## Y₂CoAl (P4/mmm, no. 123), (110) face, thickness t = 4.8 Å
DFT (PBEsol) results
E_vac − EF: 3.0 eV

## Ba₂MgAu₆Al, (112̄0) surface slab, slab thickness of about 10 Å, indexed in the ordered cell, Au atoms nearest the surface replaced with Pt
hybrid DFT (HSE06) results
E_vac − EF: 3.6 eV

## MgRh₄Se₈ (F4̄3m, no. 216), (001) face, thickness t = 15.6 Å
r²SCAN+SOC results
E_vac − EF: 5.6 eV

## ZrTi₂Ni₉ (R3̄m, no. 166), (0001) face, thickness t = 12.5 Å
HSE12s results
E_vac − EF: 4.8 eV

## Ru₂RhAl₃ (P3̄m1, no. 164), (101̄0) face, thickness t = 18.2 Å
WC results
E_vac − EF: 4.4 eV

## FeCo₃Pd₂ (P3m1, no. 156), (112̄0) face, thickness t = 7.8 Å
vdW-DF2 results
E_vac − EF: 5.0 eV

## AuAg₄In (C2/m, no. 12), (100) face, thickness t = 13.0 Å
r²SCAN+SOC results
E_vac − EF: 4.2 eV

## WMo₂Si₆ (Fmmm, no. 69), (001) face, thickness t = 13.6 Å
r²SCAN+SOC results
E_vac − EF: 4.1 eV

## TiPd₂ (I4/mmm, no. 139), (001) face, thickness t = 8.6 Å
BEEF-vdW results
E_vac − EF: 4.9 eV

## LaCoNiP₂, (100) surface slab, ~8 Å thick, outermost La replaced by Sc
DFT (r2SCAN) results
E_vac − EF: 4.6 eV

## Fe₂Pd₈Au, (001) surface slab, slab thickness of about 12 Å, indexed in the ordered cell, Pd atoms nearest the surface replaced with Cu
DFT (r2SCAN) results
E_vac − EF: 4.5 eV

## Mg3ZrCu4 (R-3m), (10-10) surface, 6.4 Å film
DFT (PBEsol) results
E_vac − EF: 3.7 eV

## Hf₄RhCu (P4/mmm, no. 123), (101) face, thickness t = 12.2 Å
DFT (r2SCAN) results
E_vac − EF: 3.2 eV

## Ti₄AlSnC₂ (P6̄m2, no. 187), (112̄0) face, thickness t = 6.2 Å
HSE12s results
E_vac − EF: 3.5 eV

## Ta₂PtAl₃ (P6₃/mmc, no. 194), (101̄0) face, thickness t = 8.9 Å
SOGGA results
E_vac − EF: 4.0 eV

## Mg₃Ag₃Zn₂ (Immm, no. 71), (100) face, thickness t = 8.3 Å
DFT (r2SCAN) results
E_vac − EF: 3.7 eV